Computed values

formula  space group  system  functional  remark  result
orthorhombic BaTiO$_{3}$  -  (001) in-plane biaxial strain of -1.6%  PET-MAD-S 1.6+D3(BJ) (machine-learned potential)  -  total energy per atom referenced to zero strain 7.328 meV per atom; average in-plane stress (tensile positive) -5.904 GPa
SrMg$_{3}$  No. 194  (0001) in-plane biaxial strain of +2.25%  DFT (r2SCAN)  doubtful  total energy per atom referenced to zero strain 3.334 meV per atom